First-principles data

## rutile (TiO$_{2}$), Mn atom occupying a Ti lattice site, charge -1, spin 2, about D2h symmetry, nucleus: Ti with 6 O at 1.89 to 2.00 Å, 2.9 Å from the atom with the most spin, mean of 2 alike
HSE results
remark: hardly checked against measurements for such a metal
smallest-magnitude principal value of the ⁴⁷Ti hyperfine tensor: -0.77 MHz
⁴⁷Ti hyperfine matrix eigenvalue with the second-largest absolute value: -0.81 MHz
principal value of A(⁴⁷Ti) with the largest magnitude: -1.34 MHz
core-polarization (CP) term of the ⁴⁷Ti contact hyperfine interaction: 0.27 MHz

## baddeleyite-type HfO$_{2}$, S atom occupying an O lattice site adjacent to a Ti atom occupying a Hf lattice site, charge -2, spin 1, on the O site with 3 Hf at a mean 2.08 Å, about C1 symmetry, nucleus: Ti with 6 O at 2.16 to 2.31 Å and 1 S at 2.33 Å, part of the defect and with the most spin
HSE results
remark: transition-metal guests' couplings missed their lab check; much of the isotropic part may be the PAW potential's error; the orbital term is left out, and may be large
smallest-magnitude principal value of the ⁴⁷Ti hyperfine tensor: 30.7 MHz
⁴⁷Ti hyperfine matrix eigenvalue with the second-largest absolute value: 39.0 MHz
principal value of A(⁴⁷Ti) with the largest magnitude: 40.0 MHz
core-polarization (CP) term of the ⁴⁷Ti contact hyperfine interaction: 47.3 MHz

## rock salt MgO, Sc atom occupying a Mg lattice site adjacent to a Ti atom occupying a Mg lattice site, charge 0, spin 3/2, about C2v symmetry, nucleus: Ti with 6 O at 2.17 to 2.23 Å, part of the defect and with the most spin
HSE results
remark: transition-metal guests' couplings missed their lab check; much of the isotropic part may be the PAW potential's error; the orbital term is left out, and may be large
smallest-magnitude principal value of the ⁴⁷Ti hyperfine tensor: 21.1 MHz
⁴⁷Ti hyperfine matrix eigenvalue with the second-largest absolute value: 25.5 MHz
principal value of A(⁴⁷Ti) with the largest magnitude: 27.3 MHz
core-polarization (CP) term of the ⁴⁷Ti contact hyperfine interaction: 35.6 MHz

## 4H-SiC (space group P63mc), Ga on Si's site next to Ti on Si's site, 4H polytype, charge 0, spin 1/2, on the hexagonal site of Si and the quasi-cubic site of Si, about Cs symmetry, nucleus: Ti with 4 C at 1.97 to 2.01 Å, part of the defect, 3.7 Å from the atom with the most spin
HSE results
remark: transition-metal guests' couplings missed their lab check; probably depends on the cell's size
smallest-magnitude principal value of the ⁴⁷Ti hyperfine tensor: 0.11 MHz
⁴⁷Ti hyperfine matrix eigenvalue with the second-largest absolute value: 0.30 MHz
principal value of A(⁴⁷Ti) with the largest magnitude: 0.40 MHz
core-polarization (CP) term of the ⁴⁷Ti contact hyperfine interaction: -0.06 MHz